Calculated properties

DFT (PBEsol) predicts that cubic TiMnCoGa [F-43m, #216] (-0.8% (001) biaxial strain) has a volume of 12.0 Å³/atom.

r2SCAN meta-GGA predicts that tetragonal CdCrRh2 [P4/mmm, #123] (remark: doubtful: a missing or small moment may come from starting with too little spin, or none) has a density of states within about 0.2 eV of the Fermi level of 0.821 states/eV per atom, a shear modulus (Hill average) of 89.64 GPa, a Young's modulus (Hill average) of 233.4 GPa, an elastic constant C11 of 363.8 GPa, an elastic constant C12 of 91.57 GPa and an elastic constant C13 of 144.4 GPa.